Simulation summary

| crystal | space group | system | functional | remark | result | experimental value |
|---|---|---|---|---|---|---|
| foordite tin niobate | - | - | r2SCANh | - | formation enthalpy -2.6 eV/atom | - |
| L12 scandium trialuminide | - | - | r²SCAN | - | energy width of the hyperbolic regime 0.00 eV; CIELAB chroma 3; L* value 83; a* value -3; b* (yellowness/blueness) 0.0; lowest plasma energy ħω_p over all polarisations 5.91 eV | - |
| Ca$_{4}$ZrO$_{6}$ | R$\bar{3}$c | - | r²SCAN | - | cell volume per atom 14 Å^3/atom | - |
| WRu$_{2}$ | Cmcm | - | r2SCAN, intrinsic part, bands filled at 300 K | - | σ$_{SH}$ (r2SCAN, spin ∥ spin current) 274 ħ/e S/cm; r2SCAN SHC -167 ħ/e S/cm | - |
| Zr$_{2}$(PO$_{4}$)$_{2}$(SeO$_{4}$) | Pc | - | DD-RSH-CAM with spin-orbit coupling | - | calculated bandgap difference (lowest direct − fundamental, DD-RSH-CAM) 0.00 eV | - |
| scandium carbodiimide | R$\bar{3}$c | - | HSE06 | - | calculated smallest direct gap 4.71 eV | - |
| WCoSi | Pnma | - | r²SCAN | the magnetic order is undecided | maximum local magnetic moment 0.36 μ_B; magnetization 0.00 T; absolute DOS spin polarization at E$_{F}$ 0.00 %; energy gain of the FM state over the most stable alternative spin configuration -2 meV per magnetic atom | - |
| langasite-type catangasite | - | - | DD-RSH-CAM with spin-orbit coupling | - | calculated E$_{gap}$ 7.8 eV | - |
| W$_{3}$Mo | Fm$\bar{3}$m | - | the bands' velocities (r2SCAN, with PBEsol's spin-orbit correction) | - | r2SCAN plasma energy including any spin-orbit correction 6.55 eV | - |
| TaNbSe | P4/nmm | - | r2SCAN+rVV10 | - | cell volume per atom 19 Å^3/atom | - |
| TlScS$_{2}$(0001) slab | P6$_{3}$/mmc | - | r²SCAN | may be polar | surface energy γ 0.8 J/m^2 | - |
| BaH(OH) | Pnma | (0 1 1)-oriented surface | r²SCAN | - | surface energy γ 0.4 J/m^2 | - |
| Zn$_{2}$SnS$_{4}$ | I$\bar{4}$2m | - | HSE06 | - | magnetization M 0.0 μ_B/atom | - |
| AgGaGe2Se6 | Cc | - | HSE06 | - | calculated E$_{gap}$ 2.2 eV | AgGaGe2Se6 (Fdd2): optical gap 2.24 eV (single crystal, 200 K) |
| orthorhombic zinc monoarsenide | - | - | AMSET without the carriers' screening of phonons (r2SCAN's bands fitted to HSE06's, with spin-orbit coupling) | - | n-type carrier mobility at 600 K computed with AMSET 180 cm2/V·s; maximum n-type power factor at 600 K (AMSET) 51.4 μW/(cm K²); AMSET-predicted Seebeck coefficient α at 600 K for 10¹⁹ cm⁻³ electron doping -343 μV/K; zT_max (n-type, 600 K, assumed κ$_{lat}$) 1.53; AMSET electron mobility along the second-best axis at 600 K 180 cm2/V·s; intrinsic electron–polar-phonon scattering rate at 600 K 39.2 per ps | - |
| FeB-type titanium monosilicide | Pnma | - | r²SCAN | - | spin polarization of the current (negative for minority spin) 0.00 %; minimum directional plasma frequency 2.43 eV; maximum plasma frequency over all directions 2.51 eV; ρλ product 31.5 10⁻¹⁶ Ω m²; product of bulk resistivity and mean free path along the most favourable axis 29.9 10⁻¹⁶ Ω m²; ρλ along the worst axis 32.4 10⁻¹⁶ Ω m² | - |